Calculated properties

Calculations on the ScCl2(H2O)-NHSc(OH)2(H2O) + H2O2(aq) Sc-N bond-cleavage step without O-O scission, on a cluster model of ScN (3 added explicit waters, c(etchant) = 1 mol/L, via initial addition of the new group to the metal) with r²SCAN-D4/SMD//B3LYP-D4 (remark: this method missed its lab check; no saddle was found, so a constrained structure stands in for it; includes the metal's uptake of water; the metal may hold too few waters; forms with a further bridge, which can be much lower, were left out) yield a ΔG(TS3, Sc–N cleavage) vs. separated reactants at 25 °C of -63.0 kJ/mol.

Calculations on the aqueous cleavage of the Si-N bond of Si(NHSiH3)(NH2)2-NH2 (a cluster model of silicon nitride) by HF with HCl (3 further explicit waters, etchant at 1 mol/L, its parts already together, associative path) with ωB97M-V/SMD//B3LYP-D4 (remark: this method missed its lab check) yield a Gibbs free energy of TS3 (2 H transfers) relative to the separated reactants at 25 °C of -75.4 kJ/mol, a ΔG for forming the fifth intermediate, an adduct, from the separate reactants at 25 °C of -90.7 kJ/mol, a free energy of the fourth transition state (forming the Si–F bond) with respect to the isolated reactants at 25 °C of -73.9 kJ/mol, a free-energy change for forming the sixth intermediate (adduct) from the separated reactants at 25 °C of -157.7 kJ/mol, a Gibbs free energy of the fifth transition state (Si–N bond cleavage) relative to the separated reactants at 25 °C of -127.4 kJ/mol and a Gibbs energy ΔG of the post-reactive complex relative to the reactants at infinite separation (25 °C) of -155.7 kJ/mol.

With LC-ωPBE-D3(BJ)/SMD//B3LYP-D4, we obtain for the reaction of H2SO4 with Si(OSiH3)2F–OSiH3 (model compound for SiO2) that cleaves the Si–O linkage in aqueous solution (3 additional explicit water molecules, 1 M preassociated etchant, associative pathway) (remark: this method missed its lab check) a ΔG(TS3, Si–O cleavage) vs. separated reactants at 25 °C of 73.1 kJ/mol.

Calculations on the reaction of HF with SiF3–NHBH2 (model compound for SiBN) that cleaves the Si–N linkage in aqueous solution (3 extra explicit H2O, [etchant] = 1 M, associative pathway) with DLPNO-CCSD(T)/CBS//B3LYP-D4 plus ωB97M-V/SMD solvation (remark: this method missed its lab check; in ωB97M-V/SMD it lies below a neighboring minimum, so is no barrier from that side) yield a ΔG(TS3, Si–N cleavage) vs. separated reactants at 25 °C of 16.9 kJ/mol.

Calculations on the aqueous cleavage of the Si-O bond of Si(OSiH3)F2-OSiH3 (a cluster model of SiO2) by HF2⁻ (no further explicit waters, etchant at 1 mol/L, associative path) with DLPNO-CCSD(T)/CBS//B3LYP-D4 plus ωB97M-V/SMD solvation (remark: this method missed its lab check; with so few waters the separated reactants lie too high, so the etchant seems too reactive) yield a ΔG(TS3, Si–O cleavage) vs. separated reactants at 25 °C of -9.0 kJ/mol and a Gibbs energy ΔG of the post-reactive complex relative to the reactants at infinite separation (25 °C) of -31.8 kJ/mol.